Calculated properties

Q: What does HSE06 give for pyrite-type PtSb2 in Pa-3?
A: The calculated smallest direct band-gap energy E_g,dir is 0.32 eV.
Experiment gives PtSb2 (Pa-3) a smallest direct gap of 0.4 eV.